Mo<sub>2</sub>HfSi<sub>6</sub> (C222) by HSE06 (remark: doubtful: the average over energy may be far from the value at the Fermi level itself, and can even change the other way) => electronic density of states near the Fermi level (within about 0.2 eV) 0.134 states/eV per atom